Simulation summary

Pb2AlNbO6 (space group #225) by MACE-MPA-0 (machine-learned potential) (remark: without LO-TO splitting) -> top zone-centre optical mode 758 cm^-1
YDS (Y2Si2O7) (space group #227) by PBEsol -> lowest zone-center optical phonon frequency (negative if imaginary) 74.21 cm^-1, average ε_∞ 4.086, zero-frequency electronic refractive index (directional average) 2.021, Δn (n_e − n_o) 0.000 [experimental value: Y2Si2O7 (phase not stated): refractive index 1.731 (at 589 nm, least principal value)]
MoPd3 (space group #166) by EAM (force field) -> lowest zone-center optical phonon frequency (negative if imaginary) 52.74 cm^-1
LaSbAs2O8 (space group #82) by PBEsol -> average ε_∞ 5.148, zero-frequency electronic refractive index (directional average) 2.269, Δn (n_e − n_o) -0.025
Ba2OsBiO6 (space group #148) by r2SCAN (remark: not the ground state; without LO-TO splitting) -> top zone-centre optical mode 734 cm^-1
ordered PbS0.4Se0.6 (space group #139) by HSE06 -> calculated smallest valence-to-conduction band gap at the same k-point 0.779 eV, reciprocal of the direction-averaged inverse hole effective mass 0.140 m0
indium monosulfide (InS) (space group #58), biaxially strained by -0.5% in the (001) plane by PBEsol -> static dielectric constant ε_0 19.0
KNaHOCl (space group #6) by LDA (remark: doubtful) -> reciprocal of the direction-averaged inverse hole effective mass 2.198 m0
La6SnPbO4 (space group #65) by PBEsol -> electronic DOS in a window of about ±0.4 eV centered on the Fermi energy 0.455 states/eV per atom, highest zone-center phonon frequency of the computed cell 370.4 cm^-1
Cu2ZnSnS2Te2 (space group #42), under 4 GPa pressure by r2SCAN -> lattice constant a 7.913 Å, cell parameter along the b axis 8.092 Å, c lattice constant 11.33 Å, theoretical density 5.771 g/cm3, mean nearest-neighbour (NN) spacing 2.370 Å
Li3PS4 (space group I-42m) by PET-OMAD-S (machine-learned potential) -> formation energy per atom -0.95 eV/atom
Hf3Te2 (space group #139), +1.5% (001) biaxial strain, out-of-plane dimension fixed by HSE06+D3(BJ) (remark: without LO-TO splitting) -> top zone-centre optical mode 181 cm^-1
Pb2BO3Br (space group #150) by r2SCAN -> static dielectric constant ε_0 12.1
RbKAuSb (space group Ama2) by MACE-MPA-0 (machine-learned potential) -> mean atomic volume 36.8 Å³ per atom
SrCoSi (space group P4/nmm) by PET-OMat-S (machine-learned potential) -> C44 5.36 GPa, isotropic Poisson ratio (VRH) 0.165, longitudinal sound speed in the polycrystalline material 3.204 km/s, isotropic aggregate V_S 2.030 km/s, Debye temperature (elastic) 233.5 K
PbZnSeTe (space group #9), at the lattice parameters of CdZnSeTe by r2SCAN (remark: without LO-TO splitting) -> top zone-centre optical mode 232 cm^-1
TiVMoRu (space group #216) by MACE-MPA-0 (machine-learned potential) -> K_0 235 GPa
YNi2P2 (space group #164) by HSE06 -> calculated VBM–CBM gap 0.00 eV
Ca2Co4B4ON (space group #65), -2.4% axial strain in the [100] direction by PBEsol+DMFT -> highest long-lived on-site d-electron moment in the paramagnetic (PM) phase 0.184 Bohr magnetons, maximum instantaneous local moment of a d shell 1.407 Bohr magnetons, quasiparticle mass enhancement 1.440
NbPt3 (space group #123) by r2SCAN -> K_0 250 GPa
VPd2Zn (space group #123) by PBEsol -> C13 151.1 GPa, C33 259.6 GPa, C44 108.8 GPa, isotropic Poisson ratio (VRH) 0.303, longitudinal sound speed in the polycrystalline material 5.541 km/s, isotropic aggregate V_S 2.945 km/s
1T-PtSe2 (space group P-3m1), +1% uniaxial strain along [11-20] by HSE06+D3(BJ) (remark: doubtful: it relaxed to a cell whose proportions differ from the given one's by over 8%) -> electronic DOS in a window of about ±0.2 eV centered on the Fermi energy 0.180 states/eV per atom, average v_F 3.944 10⁵ m/s, E_strain 0.940 meV atom⁻¹, uniaxial stress (tension positive) 1.556 GPa
BaSr2SiO5 (space group #69) by r2SCAN -> theoretical density 5.119 g/cm3, mean nearest-neighbour (NN) spacing 2.067 Å, lattice constant a 9.890 Å, cell parameter along the b axis 10.05 Å, c lattice constant 10.99 Å, mean Ba–neighbor distance (8 nearest neighbors) 2.725 Å
MoSiC2 (space group R3m) by PBEsol -> lowest zone-center optical phonon frequency (negative if imaginary) 135.5 cm^-1